Simulation summary

Crystal, Case, Theory, Remark, Log10 of the rate constant of the reaction from the adsorbed state in s⁻¹ (400 °C)
clean cobalt (0001) surface, "reaction [C4H7O]* + MoCl5 → Cl* + [C4H7O]MoCl4* at a full inhibitor layer of butanal (bound by butanal → C4H7O* + ½ H2; 6.1 per nm²), less one molecule per cell,, 1.47 nm² periodic slab, gas held at 10 Pa", transition-state theory on optB88-vdW//r2SCAN+rVV10, "not checked against measurements; from a constrained structure, not a true saddle; the adsorbed precursor is ionized, so this holds only at about one per cell; the reference layer relaxed to a lower form; the top may be a constrained point on the way into the layer; with estimated vibrations", 3.2